Hg3S2Te (P3m1, no. 156), (11-20) face, 4.4 Å film
functional: PBE+D3(BJ)
ionization potential: 5.33 eV

MoReS4 (C2/m)
functional: optB88-vdW
density of states within about 0.4 eV of the Fermi level: 0.467 states/eV per atom